DFT results

At the GGA-PBEsol level, Au3Cu (Pm-3m) shows an a-axis lattice constant of 3.975 angstrom, a volumetric mass density of 17.30 g/cc and an avg. NN distance rNN of 2.811 angstrom. Experiment gives Au3Cu (Pm-3m) a = 3.98 Å (cubic, ordered).

According to GGA-PBEsol, GaBAs2 (P-4m2) has a lowest zone-center optical phonon frequency (negative if imaginary) of 105.0 1/cm and a c-axis lattice thermal conductivity at room temperature of 39.48 W m-1 K-1.